compound	space group	case	functional	result
CdSe	Fm-3m	+2% biaxial strain in the (001) plane, other dimensions held	PET-OMat-S (machine-learned potential)	energy relative to the unstrained cell 7.905 meV/atom; mean in-plane stress, positive in tension 2.473 GPa
InO2V	R-3m	+1.5% shear strain between [0001] and [1-100]	PET-OMat-S (machine-learned potential)	energy relative to the unstrained cell 0.325 meV/atom; shear stress 0.506 GPa
ordered Cd0.75Zn0.25Te0.75S0.25	Pmm2	+2% uniaxial strain along [001]	DFT-PBEsol	energy relative to the unstrained cell 1.039 meV/atom; uniaxial stress, positive in tension 0.574 GPa
HfSeTe	P3m1	+3% biaxial strain in the (0001) plane	optB88-vdW	energy relative to the unstrained cell 15.32 meV/atom; mean in-plane stress, positive in tension 2.898 GPa
ScInN2	Pmmn	-3% uniaxial strain along [001], other dimensions held	DFT-r2SCAN	energy relative to the unstrained cell 13.82 meV/atom; uniaxial stress, positive in tension -12.15 GPa
blue gold (AuIn2)	-	+0.8% uniaxial strain along [111]	PET-OMAD-S (machine-learned potential)	energy relative to the unstrained cell 0.199 meV/atom; uniaxial stress, positive in tension 0.353 GPa
O3PdSe	P21/m	-1.6% biaxial strain in the (001) plane	DFT (LDA)	energy relative to the unstrained cell 1.133 meV/atom; mean in-plane stress, positive in tension -0.641 GPa
Bi3Ge2Mg2P	C2	+4.5% shear strain between [001] and [010]	DFT-PBEsol	energy relative to the unstrained cell 0.580 meV/atom; shear stress 0.368 GPa
Ga2Se3	I41md	+1.2% biaxial strain in the (001) plane	DFT (LDA)	energy relative to the unstrained cell 1.814 meV/atom; mean in-plane stress, positive in tension 0.871 GPa
Ag2GeHgTe4	I-4	+1.5% biaxial strain in the (001) plane	DFT-PBEsol	energy relative to the unstrained cell 1.615 meV/atom; mean in-plane stress, positive in tension 0.560 GPa
InGa3As4	Pmm2	+0.5% biaxial strain in the (010) plane	GFN1-xTB (tight binding)	energy relative to the unstrained cell 0.394 meV/atom; mean in-plane stress, positive in tension 0.530 GPa
Hf2S3Se3Sn	P3m1	-1.5% biaxial strain in the (0001) plane	vdW-DF-C09	energy relative to the unstrained cell 5.135 meV/atom; mean in-plane stress, positive in tension -2.387 GPa
α-PbO2-type GeO2	Pbcn	+5.4% shear strain between [001] and [010]	LAK	energy relative to the unstrained cell 12.22 meV/atom; shear stress 7.813 GPa
CoPt8	I4/mmm	+1.5% biaxial strain in the (001) plane, other dimensions held	MEAM (force field)	energy relative to the unstrained cell 11.35 meV/atom; mean in-plane stress, positive in tension 7.880 GPa
CuLaS3Sn	P21/m	+2% biaxial strain in the (001) plane, other dimensions held	DFT-PBEsol	energy relative to the unstrained cell 4.780 meV/atom; mean in-plane stress, positive in tension 1.612 GPa
palmierite-type Ba3Nb2O8	-	-1% biaxial strain in the (10-10) plane	DFT (LDA)	energy relative to the unstrained cell 1.693 meV/atom; mean in-plane stress, positive in tension -1.717 GPa
Ag2MgSe4Ti	I-4	+0.75% shear strain between [110] and [001]	DFT-r2SCAN	energy relative to the unstrained cell 0.060 meV/atom; shear stress 0.098 GPa
Ca3Sb2S4Te2	R-3m	-0.75% biaxial strain in the (0001) plane	rVV10	energy relative to the unstrained cell 0.889 meV/atom; mean in-plane stress, positive in tension -0.711 GPa
FeSi-type RuSi	P213	+0.75% biaxial strain in the (001) plane	SevenNet-0 (machine-learned potential)	energy relative to the unstrained cell 0.691 meV/atom; mean in-plane stress, positive in tension 1.134 GPa
Br2ClInMg	P4/mmm	+3% uniaxial strain along [110]	LAK	energy relative to the unstrained cell 2.836 meV/atom; uniaxial stress, positive in tension 1.120 GPa
BaBiIO2	I4mm	+4.5% shear strain between [100] and [001]	DFT-PBEsol	energy relative to the unstrained cell 2.304 meV/atom; shear stress 0.696 GPa
MgCdTe2	P-4m2	+1.2% biaxial strain in the (001) plane	AM05	energy relative to the unstrained cell 1.121 meV/atom; mean in-plane stress, positive in tension 0.448 GPa
C4Si3Ti	Pmm2	+1% biaxial strain in the (001) plane	r²SCAN+D3(BJ)-ATM	energy relative to the unstrained cell 2.378 meV/atom; mean in-plane stress, positive in tension 3.449 GPa
ordered In0.2Al0.8N	Imm2	-3% biaxial strain in the (001) plane, other dimensions held	DFT-r2SCAN	energy relative to the unstrained cell 30.39 meV/atom; mean in-plane stress, positive in tension -14.85 GPa